Formula & Space group & Functional & Result \\
\hline
orthorhombic calcium yttrium boride Ca3YB24 & No. 65 & r2SCAN meta-GGA & average QTAIM charge of Ca 1.55 e; average QTAIM charge of Y 2.02 e; average QTAIM charge of B -0.28 e \\
monoclinic CsTi2P3O10F4 & No. 13 & r2SCAN meta-GGA & dE_g/dP 87.9 meV/GPa; theoretical dE_g/d ln V -2.01 eV; theoretical aV (lowest direct gap) -2.02 eV; bulk modulus −V(∂P/∂V) 22.9 GPa \\